Formula  System  Method  Remark  Energy change on reactive adsorption of the gas-phase molecule (negative if exothermic) [eV]
H2S on the 0.5 ML threefold-O (2×1) precovered W(110) surface  coverage 0.88 per nm², reacted: split into SH (on W) and H (on W), 1 S-H bond opened  RPBE  not checked against measurements; other products may be lower  -1.22
Ta(NMe2)5 adsorbed on bare Si(100), with buckled dimers (p(2×2))  coverage 0.85 per nm², reacted: split into TaC6H18N3 (on Si) and 2 × C2H6N (on Si), 2 Ta-N bonds opened  HSE06-D3//r2SCAN+rVV10  the same calculation in r2SCAN+rVV10 missed its lab check; other products may be lower  -4.10
C2H2 adsorbed on Si0.5Ge0.5(100)-(2×1), with one H on each dimer atom  coverage 0.82 per nm², reacted: 1 of its C on 1 Ge, 1 of its C on 1 Si, inserted into a surface bond, and in the surface 1 Ge-Si bond opened  ωB97M-V//r2SCAN+rVV10  not checked against measurements; one random arrangement of the alloy; other products may be lower  -1.84
Si2H6 adsorption on Ge(100)-2×1 with a single Cl on each atom of every dimer  coverage 0.78 per nm², reacted: split into SiH3Cl (with Cl from the surface, unbound) and SiH3 (on Ge), 1 Si-Si bond opened  RPBE-D3//r2SCAN+rVV10  not checked against measurements; other products may be lower  -0.88
CO2 adsorbed on the amorphous HfO2 surface carrying 6.7 OH per square nanometre  coverage 0.84 per nm², reacted: CHO3 (with OH from the surface, on Hf)  RPBE-D3//r2SCAN+rVV10  not checked against measurements; one small patch, and a learned potential made the glass; other products may be lower  -0.13
SiH2Cl2 on clean β-Si3N4(0001)  coverage 0.67 per nm², reacted: split into SiH2Cl (on N and Si) and Cl (on Si), 1 Si-Cl bond opened  ωB97M-V//r2SCAN+rVV10  not checked against measurements; the surface is metastable, as it has a lower form; other products may be lower  -4.13
HCl adsorbed on bare Mo(110)  coverage 0.89 per nm², reacted: split into Cl (on Mo) and H (on Mo), 1 Cl-H bond opened  RPBE  the same calculation in r2SCAN+rVV10 missed its lab check; other products may be lower  -2.25
MoF6 on an unpassivated rutile SnO2(110) surface  coverage 0.78 per nm², reacted: split into MoF5 (on O and Sn) and F (on Sn), 1 Mo-F bond opened  RPBE-D3//r2SCAN+rVV10  not checked against measurements; depends on the slab's thickness; other products may be lower  -1.75
XeF2-adsorbed hydroxylated m-ZrO2 (-111) surface, 4.5 bridging OH groups/nm²  coverage 0.75 per nm², reacted: split into Xe (unbound) and 2 × F (on Zr), 2 Xe-F bonds opened  RPBE-D3//r2SCAN+rVV10  not checked against measurements; other products may be lower  -2.71
GeCl4 on clean CoSi2(111) with a Si-Co-Si trilayer termination  coverage 0.91 per nm², reacted: split into GeCl3 (on Co and Si) and Cl (on Co and Si), 1 Ge-Cl bond opened  r2SCAN+rVV10  not checked against measurements; other products may be lower  -2.44
Hf(OMe)4 adsorbed on amorphous SiO2 with 2.1 OSiMe3 and 2.1 OH per nm²  coverage 0.69 per nm², reacted: HfC4H13O4 (with H from the surface, on O)  RPBE-D3//r2SCAN+rVV10  not checked against measurements; one small patch, and a learned potential made the glass; counts from the monomer, though the vapour can be largely dimers; the surface is metastable, as it has a lower form; other products may be lower  -1.09
Si2H6 on TiN(111) capped by 1 ML O in the N lattice sites of the next layer  coverage 1.08 per nm², reacted: split into 2 × SiH3 (on O), 1 Si-Si bond opened  vdW-DF2  not checked against measurements; an idealized termination; other products may be lower  -1.45
AlMe2Cl adsorbed on bare GaN(10-10)  coverage 1.01 per nm², reacted: split into AlCH3Cl (on Ga and N) and CH3 (on Ga), 1 Al-C bond opened  r2SCAN+rVV10  not checked against measurements; counts from the monomer, though the vapour can be largely dimers; other products may be lower  -3.60
BuPO3H2 adsorbed on bare β-Mo2N(001)  coverage 0.69 per nm², reacted: split into C4H10PO2 (on Mo) and OH (on Mo), 1 P-O bond opened  rev-vdW-DF2  the same calculation in r2SCAN+rVV10 missed its lab check; the surface is metastable, as it has a lower form; other products may be lower  -2.91
NF3 adsorbed on the amorphous InGaZnO4 surface carrying 6.9 OH per square nanometre  coverage 0.86 per nm², reacted: split into NOF (with O from the surface, unbound), F (on Ga and Zn) and F (on Ga), 2 F-N bonds opened  ωB97M-V//r2SCAN+rVV10  not checked against measurements; one small patch, and a learned potential made the glass; the surface is metastable, as it has a lower form; other products may be lower  -4.61
adsorption system of TiCl4 on hydroxylated Y2O3(111) (bixbyite), 3.1 bridging OH nm^-2  coverage 0.52 per nm², reacted: split into TiCl3 (on O and Y) and Cl (on Y), 1 Ti-Cl bond opened  ωB97M-V//r2SCAN+rVV10  not checked against measurements; other products may be lower  -5.20
SiH2(NEt2)2 adsorbed on bare Co(0001)  coverage 0.68 per nm², reacted: split into SiC8H21N2 (on Co) and H (on Co), 1 Si-H bond opened  vdW-DF2  the same calculation in r2SCAN+rVV10 missed its lab check; other products may be lower  -1.27
EtSH adsorbed on bare θ-TaN(0001), ending in Ta  coverage 1.12 per nm², reacted: split into C2H5 (on Ta), S (on Ta) and H (on Ta), 1 S-C and 1 S-H bonds opened  vdW-DF2  the same calculation in r2SCAN+rVV10 missed its lab check; the surface is metastable, as it has a lower form; other products may be lower  -5.10
clean TiC(100) with adsorbed H2S  coverage 0.82 per nm², reacted: split into SH (on C and Ti) and H (on C), 1 S-H bond opened  RPBE  the same calculation in r2SCAN+rVV10 missed its lab check; other products may be lower  -0.38
HCl on fluorinated wurtzite ZnO(0001) (5.6 bridging F/nm²)  coverage 0.92 per nm², reacted: split into Cl (on Zn) and H (on O), 1 Cl-H bond opened  r2SCAN+rVV10  not checked against measurements; the slab has an unscreened polarization field  -1.55
SiH2(NMe2)2 adsorbed on bare Ir(111)  coverage 0.98 per nm², reacted: split into SiC4H12N2 (on Ir) and 2 × H (on Ir), 2 Si-H bonds opened  rev-vdW-DF2  the same calculation in r2SCAN+rVV10 missed its lab check; other products may be lower  -3.71
SiHMe3 adsorbed on bare AlN(10-10)  coverage 1.08 per nm², reacted: split into SiC2H7 (on Al and N) and CH3 (on Al), 1 Si-C bond opened  HSE06-D3//r2SCAN+rVV10  not checked against measurements; other products may be lower  -3.08
AlMe2(OiPr) adsorbed on bare α-Al2O3(0001)  coverage 0.73 per nm², reacted: split into AlC4H10O (on Al and O) and CH3 (on Al), 1 Al-C bond opened  HSE06-D3//r2SCAN+rVV10  not checked against measurements; counts from the monomer, though the vapour can be largely dimers; other products may be lower  -5.26
dicobalt hexacarbonyl tert-butylacetylene adsorbed on Ru(0001), with a quarter layer of O in hcp hollows (2×2)  coverage 0.57 per nm², reacted: split into Co2C12H9O6 (on O and Ru) and H (on Ru), 1 C-H bond opened  rev-vdW-DF2  not checked against measurements; other products may be lower  -4.15